Crystal  System  Theory  Remark  Bader charge of the reacting O at the TS [e]  Bader charge of the reacting Si at the TS [e]  Bader charge of the reacting C at the TS [e]
amorphous SiO2 with 4.1 F per nm²  etch step (*O)2SiF2 + CF3(g) → (*O)SiF2• + *OCF3 (CF3• breaking the Si-O back bond, from the O side; once the site has reacted with 1 HF), at a site where one Si atom starts bonded to F at 1.56, F at 1.57, O at 1.60, O at 1.60 Å, 1.45 nm² cell  r2SCAN+rVV10  one patch of a glass that a learned potential made; one site of one small amorphous model; the surface is metastable, as it has a lower form  -1.35  2.93  2.13